* Pb8Sn2SeS5Te4 (Amm2): GGA-PBEsol (remark: doubtful: the cell and its end members may not have kept one structure) excess enthalpy over a mechanical mixture of I4mm Pb4SnSe3Te2 and I4mm Pb4SnS3Te2 3.734 meV atom⁻¹